compound; space group; case; theory; maximum first-shell bond length around copper [Å]; relative change in the (010) interplanar spacing [%]
W3MoIr2Cu2; Pm; -3% biaxial strain in the (010) plane; r2SCAN; 2.761; 1.991